DFT results

| Crystal | Space group | Case | Method | Result |
|---|---|---|---|---|
| Ca2Bi | I4/mmm | - | r2SCAN | density 4.84 g/cm³; energy above competing phases -6 meV/atom; cohesive energy 3.08 eV/atom |
| Tm13In2 | C2/m | (20-1) face | r2SCAN | surface energy 1.12 J/m2 |
| Nb5Mo | C2/m | (001) surface | r2SCAN | surface energy 2.62 J/m2 |
| NaCuMnSe2 | P3m1 | - | r2SCAN+rVV10 | energy of formation -0.84 eV/atom |